Computed values

SrCaAg4 (Cm)
functional: OFR2
remark: doubtful: it includes the strain energy of another functional's geometry
E_mix (ref. CaAg2 and SrAg2, both Imma): 6.665 meV atom⁻¹